Computed values

formula  space group  system  theory  remark  result
tungsten semicarbide  P-31m  migration of the Au interstitial  r²SCAN  -  net Bader charge of the Au atom in the transition state -0.65 e; m_Au at the TS 0 μ_B; relaxation volume at the saddle point 18.7 Å³; shortest Au–C separation in the transition-state geometry 2.39 Å; shortest Au–W separation in the transition-state geometry 2.46 Å
single interstitial Au atom in a-Ta4N  -  relaxed from the largest voids, mean over sites  r²SCAN  a learned potential made the glass  Au Bader charge at the local minimum -1.64 e; V_Bader(Au) at the energy minimum 21.8 Å³; Au magnetic moment at the energy minimum 0 μ_B; first-neighbour distance of the Au atom at its local energy minimum 2.61 Å